| formula | space group | theory | volume [Å³ per atom] |
|---|---|---|---|
| YPdAg4 | R3m | PBEsol | 18.3 |